Computed values

harmonic transition-state theory on r2SCAN+rVV10//rev-vdW-DF2 predicts that the reaction CH3CH2OH* → CH2CH2OH* + H* on Rh(111) precovered with 9.9 F per nm² (1.01 nm² cell) (remark: the same calculation in rev-vdW-DF2 missed its lab check on clean surfaces' barriers; any barrier to entering the layer is left out; the slab's lower magnetic state isn't used) has a log10 of the reactive uptake coefficient at 300 °C, excluding site blocking by the layer of 0.0.
PBEsol on HSE06 geometries gives the tungsten–vacancy complex (W_{In}–V_{In}) in c-In2O3 (charge +1, spin 1/2, on the In site with 6 O at a mean 2.18 Å and the In site with 6 O at a mean 2.19 Å, about C1 symmetry, nucleus: In with 6 O at 2.10 to 2.27 Å, 2.22 Å from the atom with the most spin) (remark: this charge is never the stable one; the isotropic part lacks core polarization) a ¹¹⁵In isotropic hyperfine constant of -93.8 MHz and an axial component of the ¹¹⁵In hyperfine tensor, (A∥ − a_iso)/2 of -2.37 MHz.
optB88-vdW//rev-vdW-DF2 predicts that the reaction PtF6(g) + 1/2 B2H6(g) → Pt(s) + BF3(g) + 3 HF(g) (remark: this method missed its lab check, putting depositions too far uphill) has an electronic reaction energy ΔEr of -11.53 eV, a ΔG_rxn (200 °C, each gas at 1 bar) of -13.09 eV, a ΔG_rxn (300 °C, each gas at 1 bar) of -13.42 eV and a ΔG_rxn (400 °C, each gas at 1 bar) of -13.76 eV.
PBEsol on HSE06 geometries gives the bismuth–platinum complex (Bi_{Si}–Pt_{Si}) in Si (charge 0, spin 1/2, about Cs symmetry, nucleus: Pt with 3 Si at 2.31 to 2.33 Å and 1 Bi at 2.65 Å, part of the defect and with the most spin) (remark: transition-metal guests' couplings missed their lab check; the ground state is unsure; much of the isotropic part may be the PAW potential's error; the orbital term is left out, and may be large) an isotropic hfcc for ¹⁹⁵Pt of 1240 MHz.
HSE06 on r2SCAN geometries predicts that an O atom (bonded to 3 Ga; 3.05 Å from the defect) at an O vacancy with one H 4.3 Å away (charge +1; as H on metal; the missing O was bonded to 1 In and 2 Ga; the metals nearest to the vacant site are Ga at 1.9 Å, In at 2.0 Å, Ga at 2.3 Å, In at 2.9 Å and Ga at 3.5 Å) in non-crystalline In-Ga oxide of metal composition In:Ga = 1:2 (remark: such values missed their lab check; a learned potential made the glass) has a ¹⁷O C_Q of 6.60 MHz.
r2SCAN+rVV10 predicts that a Cl atom (in Cl5Si2; bonded to Si; one of 5 alike) of reacted Si2Cl6 (split into Cl5Si2 (on As) and Cl (on Ga)) on bare In0.5Ga0.5As (110) substrate (coverage 0.69 per nm²) (remark: the alloy is an ordered stand-in; other products may be lower) has a Cl–Si bond length of 2.03 Å and a Δz above the uppermost heavy atom of the adsorbate-free surface of 3.9 Å.
ωB97M-V//ωB97X-D3(BJ) gives the gas-phase ligand exchange WH(O)Cl3 + AlH3 → WH2(O)Cl2 + AlH2Cl (remark: not checked against measurements) a reaction enthalpy ΔHr (298 K) of -99.0 kJ mol⁻¹, a reaction free energy ΔG at 100 °C and 1 bar of -105.7 kJ mol⁻¹, a reaction free energy ΔG at 200 °C and 1 bar of -107.5 kJ mol⁻¹, a reaction free energy ΔG at 300 °C and 1 bar of -109.3 kJ mol⁻¹ and a reaction free energy ΔG at 400 °C and 1 bar of -111.0 kJ mol⁻¹.
LDA gives monoclinic (P21/c) Hf0.5Zr0.5O2 with La on 3.12% of the cation sites and P on 3.12% of the cation sites (stress-free, one quasi-random Hf15Zr15LaPO64 cell) a mean strain-clamped static permittivity, electronic plus ionic of 19.0, an ε_min^S (static, smallest principal value) of 15.9, an intermediate principal component of the static permittivity tensor (clamped) of 19.8 and a largest eigenvalue of the static dielectric tensor at fixed strain of 21.2.
PBEsol predicts that a step-edge kink (close-packed B step with triangular microfacets) on the (111) facet of cubic Ni [Fm-3m] (unreconstructed, from the vicinal (13 15 7) surface with kinks 8.6 Å apart and terraces 7.1 Å wide, for the Ni atom with 10 neighbours within 2.94 Å) has a displacement Δz from the ideal bulk site along the outward normal of the vicinal surface of 0.03 Å, a mean bond-length relaxation (d − d_bulk)/d_bulk of -0.3 %, a centre of the occupied d band (εd − EF) of -1.92 eV and a local magnetic moment of 0.65 μ_B.
LAK on r2SCAN geometries predicts that a Ga atom (bonded to 4 O; 3.66 Å from the defect) at an O vacancy holding one H (charge -1; as H on metal; the missing O was bonded to 2 Ga and 1 Zn; nearest metals Ga at 1.8 Å, Ga at 1.9 Å, Ga at 3.1 Å, Ga at 3.1 Å and Zn at 3.3 Å) in amorphous Ga-Zn oxide (Ga:Zn = 2:1) (remark: such values missed their lab check; a learned potential made the glass; metals trap two of the electrons) has a ⁷¹Ga quadrupole coupling C_Q (eQV_zz/h) of -14.4 MHz.
r2SCAN predicts that the aluminum–vacancy complex (Al_{Si}–V_{C}) in 4H-SiC (4H polytype, charge -2, Cs symmetry, local vibrational mode: the highest of 3, mostly of atoms other than the defect's Al, in a phonon gap) (remark: its lab check passed, but had no case like this) has a harm. freq. of 696 cm⁻¹.
HISS gives H_i point defect near the interface of a-Al2O3 on a-Si3N4 (2.3 Å into the amorphous Si3N4 from interface 2, bonded to 1 N at charge +1, bonded to 1 Al + 1 Si at charge -1, Fermi level at the VBM of amorphous Si3N4, against H2 molecules) (remark: one site in one model; not checked against measurements) a ΔHf (q = +1) of -2.43 eV.
HSE06 predicts that F on O's site next to a vacancy of Y in cubic Y2O3 [Ia-3] (charge -1, spin 1/2, on the Y site with 6 O at a mean 2.28 Å, about C1 symmetry, nucleus: Y with 6 O at 2.11 to 2.40 Å, 2.4 Å from the atom with the most spin) (remark: this charge is never the stable one; the isotropic part lacks core polarization) has an isotropic part of the ⁸⁹Y hyperfine tensor of 5.27 MHz and an axial component b of the ⁸⁹Y hyperfine tensor (where A∥ = a + 2b) of -0.68 MHz.
r2SCAN on HSE06 geometries gives zinc incorporated on the lanthanum sublattice in hexagonal La2O3 [P-3m1] (charge 0, spin 1/2, about Cs symmetry, nucleus: O with 1 Zn at 2.01 Å and 3 La at 2.43 to 2.53 Å, 3.11 Å from the atom with the most spin, mean of 2 alike) (remark: a lower, rearranged state exists) a ¹⁷O quadrupolar coupling constant CQ of -2.81 MHz and a spin density integrated over the atom's Voronoi cell of 0.043 electrons.
PW6B95-D3(BJ)//ωB97X-D3(BJ) predicts that gas-phase ligand exchange between PtH(CH3)(CO)2 and SiH4 to form PtH2(CO)2 and SiH3CH3 (remark: not checked against measurements; DFT didn't confirm the whole path) has a relative enthalpy ΔH of the singlet TS in step 1 of 2 at 298 K (separated reactants as zero) of 73.3 kJ mol⁻¹.
r2SCAN on r2SCAN+rVV10 geometries gives a Cl atom (bonded to Si; one of 5 alike) of intact adsorbed Si2Cl6 on clean anatase TiO2(101) surface (coverage 0.86 per nm²) (remark: at best metastable, as a reacted form is lower) a net Bader charge of the chlorine atom in the ground state of -0.72 e, an atoms-in-molecules (AIM) charge on Cl with the core vacancy present and its charge counted of 0.02 e, an increase in the adsorbate's Bader electron population with the core hole (an overestimate of the charge transfer) of 0.07 and a range (max − min) of Cl 2p3/2 shifts over like atoms in the initial-state approximation of 0.32 eV.
r2SCAN gives Sc at the [-111] Σ13 (431) symmetric tilt grain boundary in bcc Mo (most stable site, one solute atom per 1.01 nm²) a shortest Sc-Mo distance from the solute of 2.79 Å, a Bader charge on the Sc solute atom of 1.45 e and a volume of the Voronoi polyhedron around the Sc solute of 18.9 Å3.
r2SCAN-D4/SMD//B3LYP-D4 predicts that the aqueous cleavage of the Si-N bond of SiF3-NHSiH3 (a cluster model of silicon nitride) by H3PO4 (4 further explicit waters, etchant at 1 mol/L, associative path) (remark: this method missed its lab check; another path, with a much lower barrier, may be taken instead; ωB97M-V's Si-N barriers are far below those from measured etch rates) has a largest free energy barrier at 25 °C measured from the reactants or any preceding minimum of 40.7 kJ mol⁻¹ and a decadic logarithm of the Eyring–Polanyi rate per bond in s⁻¹ at 25 °C with etchant at 1 mol dm⁻³ of 5.7.
PBEsol predicts that the band of the symmetric C-H stretch of CH3 bonded to three Ru (one mode per cell) at the reacting site after the step SiMe3* → SiMe2* + Me* (earlier: SiMe3(NMe2) dissociates at its bond to NMe2) on pristine Ru(0001) slab (1.0 nm² cell) (remark: not checked against measurements; the product may have lower forms) has a per-cell infrared absorption intensity for light polarized normal to the surface of 0.1 km/mol.
HSE06-D3(BJ)//r2SCAN+rVV10 gives the reaction Ta-O-H* + AlMe3 → Ta-O-AlMe2* + CH4 (next cycle's ligand exchange; following O-H* + TaCl5 → O-TaCl4* + HCl and then O-TaCl4* + H2O → O-TaCl3(OH)* + HCl and then O-TaCl3(OH)* + H2O → O-TaCl2(OH)2* + HCl and then O-TaCl2(OH)2* + H2O → O-TaCl(OH)3* + HCl and then O-TaCl(OH)3* + H2O → O-Ta(OH)4* + HCl; the grafted Ta is bonded to one O and one OH of the surface) on hydroxylated α-cristobalite SiO2(101) (single silanols, 4.9 OH/nm²) (1.63 nm² cell) a calculated initial band gap Eg of the thin slab with its surface states of 6.96 eV, a position of the slab's highest filled level on the vacuum scale prior to the reaction step of -8.42 eV, a position of the initial slab's lowest empty electronic state relative to E_vac of -1.46 eV, a calculated electronic gap of the thin slab model with its surface states in the TS structure of 5.27 eV, a calculated E_gap (thin slab, incl. surface states, after reaction, any gas product removed) of 4.91 eV and a vacuum-aligned highest occupied eigenvalue of the slab in the final state without any gas-phase product of -6.84 eV.
DD-r2SCAN predicts that the carbon–vacancy complex (C_{O}–V_{O}) in monoclinic HfO2 (on the O site with 4 Hf neighbours at a mean 2.20 Å and the O site with 4 Hf neighbours at a mean 2.20 Å, net spin 1 μB at charge -1 and 0 μB at charge -2, in a metastable form at charge -1) (remark: such values missed their lab check) has a PL band width W(0 K) for electron capture by the -1 state of 0.46 eV.
G0W0@ωB97X-D3(BJ)//ωB97X-D3(BJ) gives gaseous GaMe3(OH2) (name: aquatrimethylgallium) (remark: not checked against measurements) a binding energy of occupied level 2, counted from the highest, with levels of like energy grouped of 12.4 eV, a binding energy of occupied level 3, counted from the highest, with levels of like energy grouped of 13.2 eV, a binding energy of occupied level 4, counted from the highest, with levels of like energy grouped of 13.6 eV, a binding energy of occupied level 5, counted from the highest, with levels of like energy grouped of 14.7 eV, a binding energy of occupied level 6, counted from the highest, with levels of like energy grouped of 16.4 eV and a binding energy of occupied level 7, counted from the highest, with levels of like energy grouped of 20.1 eV.
r2SCAN gives an added Re atom in orthorhombic RhSi [Pnma] (having taken the site of one Rh, which it pushed off) a net Bader charge of rhenium of -0.42 e, a magnetic moment on the Re atom of 0 μ_B, an Ω_rel of 21.4 Å3, a d_min(Re-Si) of 2.42 Å and a d_min(Re-Rh) of 2.63 Å.
PBE0-D3(BJ)/SMD//B3LYP-D4 predicts that the aqueous oxidation of the Si-Si bond of SiH(SiH3)(OH)-SiH3 (a cluster model of silicon) by H2O2 with HF (3 further explicit waters, etchant at 1 mol/L, its parts already together, one-step oxidation) (remark: this method missed its lab check; the change with temperature is unreliable) has a log10 k (Eyring, per bond, k in s⁻¹, 80 °C, 1 M preassociated etchant) of -1.5.